{"compound": "Cs₂PtSe₂", "space_group": "#71", "method": "r²SCAN+rVV10", "energy separation ΔE to the next valence band [eV]": 0.83}
{"compound": "Ca₃PdSn₅", "space_group": "#189", "method": "r2SCAN meta-GGA", "mean Bader charge on calcium atoms [e]": 1.38, "mean Bader charge on palladium atoms [e]": -0.91, "mean Bader charge on tin atoms [e]": -0.64}